InGaZnO4 quenched into the amorphous state at 3 K ps⁻¹, O atom (bonded to 1 In, 1 Ga and 2 Zn; 2.82 Å from the defect) at interstitial H (charge +1; as a hydroxyl; nearest metals Ga at 2.3 Å, Zn at 2.4 Å, Zn at 2.5 Å, Ga at 2.6 Å and Zn at 3.2 Å)
functional: HSE06 on r²SCAN geometries
remark: such values missed their lab check; a learned potential made the glass
quadrupole coupling C_Q of ¹⁷O: 2.54 MHz

H-transfer step from adsorbed CH2CH2OH to the Pt(111) surface, CH2CH2OH* → CH2CHOH* + H*
functional: RPBE//rev-vdW-DF2
activation barrier from the adsorbed reactant: 0.46 eV

hydroxylated (-111) face of monoclinic-phase HfO2 with singly coordinated OH at 2.3 nm⁻² and bridging OH at 2.3 nm⁻², band of the O-H stretch of weakly hydrogen-bonded OH bonded to two Hf (one mode per cell) at the reacting site after the step O-H* + HfI4 → O-HfI3* + HI, simulation cell of 1.3 nm²
functional: rev-vdW-DF2
remark: such values missed their lab check in r2SCAN+rVV10; the product may have lower forms
harmonic wavenumber: 3476 cm-1

a 6-atom Cu cluster on bare NiAl(110), lowest heaped or upright form
functional: r²SCAN+rVV10
shortest Cu-Cu distance within the cluster: 2.32 Å
shortest distance to a surface Ni atom: 2.33 Å
net Bader charge on the cluster: -1.49 e
net Hirshfeld spin moment on the cluster: 0.0 μB
adhesion energy against the free cluster frozen in this shape (positive if bound): 10.19 eV

bare Ru(0001) surface, reaction MoCp2H2 → MoH(C5H5)2* + H* (MoCp2H2 = bis(cyclopentadienyl)dihydridomolybdenum), supercell area of 1.01 nm²
functional: r²SCAN+rVV10
remark: this method missed its lab check on barriers; a higher saddle may lie on the way; a lower path may exist; a structure isn't fully relaxed; crowded by its periodic images; the adsorbed molecule has a nearly broken bond
activation barrier (from the adsorbed state): 1.83 eV

amorphous In-Ga-Zn oxide (In:Ga:Zn = 1:1:4), O atom (bonded to 1 In, 1 Ga and 2 Zn; 3.34 Å from the defect) at interstitial H (charge +1; as a hydroxyl; nearest metals Ga at 2.4 Å, Zn at 2.6 Å, In at 2.6 Å, Ga at 3.1 Å and Ga at 3.5 Å)
functional: LAK on r²SCAN geometries
remark: such values missed their lab check; a learned potential made the glass; the sign means little, as η is near 1
quadrupole coupling C_Q of ¹⁷O: -1.69 MHz

gas-phase dissociative ionization e⁻ + In(NEtMe)2 → In(NEtMe) + NEtMe⁺ (rearranged) + 2 e⁻
functional: B2GP-PLYP-D3(BJ)//ωB97X-D3(BJ)
remark: not checked against measurements
thermochemical threshold energy at 0 K: 5.78 eV

gaseous BeCl2⁺, doublet, cation of: beryllium dichloride
functional: ωB97X-D3(BJ)
zero-point energy: 0.074 eV

In4PbBi3 (No. 140), after r2SCAN structural relaxation
functional: HSE06 + Boltzmann transport with a constant mean free path
remark: the same calculation in r2SCAN missed its lab check; without dispersion, so weakly bound layers or chains may lie too far apart; so anisotropic that a polycrystal's value can lie far from the mean
ordinary weak-field Hall coefficient at 295 K (negative if electron-like) (field along a): 12.6 ×10⁻¹⁰ m³/C
ordinary weak-field Hall coefficient at 295 K (negative if electron-like) (field along c): 3.81 ×10⁻¹⁰ m³/C
ordinary weak-field Hall coefficient at 295 K (negative if electron-like) (averaged over directions): 9.70 ×10⁻¹⁰ m³/C

amorphous In-Ga mixed oxide with a molar In-to-Ga ratio of 2:1, O atom (neighbours Ga at 1.84 Å (which has 5 O), In at 2.08 Å (6 O), In at 2.25 Å (6 O); 2.83 Å from the defect) at interstitial H (charge 0; as H on metal; nearest metals In at 2.1 Å, Ga at 2.7 Å, In at 2.8 Å, In at 3.2 Å and Ga at 3.2 Å)
functional: LAK on r²SCAN geometries
remark: a learned potential made the glass; the structure isn't a minimum in HSE06; this form is never the stable one in HSE06
net s spin on the atom (in its PAW sphere): 0.002 electrons
net p spin on the atom (in its PAW sphere): 0.036 electrons

tetragonal P4mm BaTiO3(001) slab between two VN(001) contacts held at the same potential, 17 cation planes thick, ending in BaO, rock-salt VN strained to fit the film, abrupt single-domain model
functional: spin-polarized r²SCAN+rVV10 on geometries relaxed without spin
remark: the same calculation in r2SCAN+rVV10 missed its lab check; carriers spilled into the film in r2SCAN+rVV10, so barriers and fields reflect a pinned band edge, not the interface; includes any change in the interface's bonding
change in the electron barrier on polarization switching (pointing away from the electrode minus toward it): -0.45 eV

La2O3 (No. 164), A-type structure, in shear on (10-11) along [-12-10], other stresses relaxed
functional: r²SCAN
remark: the indices depend on the axes' setting, which may be turned 180° about c from the usual one
strain energy (at 1.4% shear strain): 0.2 meV/atom
strain energy (at 3.5% shear strain): 1.3 meV/atom
strain energy (at 7% shear strain): 5.1 meV/atom
strain energy (at 10.5% shear strain): 11.6 meV/atom
strain energy (at 14% shear strain): 20.8 meV/atom
strain energy (at 17.5% shear strain): 32.5 meV/atom

Si-I, gold-carbon pair (Au_Si–C_Si), charge 0, spin 1/2, about Cs symmetry, nucleus: Si with 4 Si at 2.35 to 2.38 Å, 5.86 Å from the atom with the most spin, mean of 2 alike
functional: HSE
net spin on the atom (in its Voronoi cell): 0.034 electrons
net s spin on the atom (in its PAW sphere): 0.002 electrons
net p spin on the atom (in its PAW sphere): 0.011 electrons
net d spin on the atom (in its PAW sphere): 0.002 electrons

wurtzite ZnO with 8.33% Ca on the cation sublattice, (0001) thin film under +2% biaxial strain, one quasirandom Zn44Ca4O48 supercell
functional: DFT-LDA
remark: not checked against measurements
static permittivity perpendicular to c (at fixed strain): 9.38
static permittivity along c (at fixed strain): 10.82

near-interface Ga dangling bond backed by three As, HfO2 on GaAs(110), 1.0 Å into the GaAs from interface 2, the lower (110) face of GaAs against HfO2, total charge 0, reaction: Ga• + H2 → Ga-H + H
functional: LC-ωPBE
remark: one path at one site in one model; the released atom ends up bonded, not free; not checked against measurements
forward barrier: 0.85 eV
reverse barrier: 1.23 eV
reaction energy (final less initial state): -0.38 eV

a single Ru adatom on Mo(110) with Mg in a quarter of its top layer
functional: r²SCAN+rVV10
remark: the added element's arrangement is assumed
distance to the nearest Mo atom (at the easiest hop's saddle): 2.16 Å
height above the clean surface's outermost atom (at the easiest hop's saddle): 1.31 Å
Bader charge (at the easiest hop's saddle): -0.80 e
magnitude of its Hirshfeld spin moment (at the easiest hop's saddle): 0.00 μB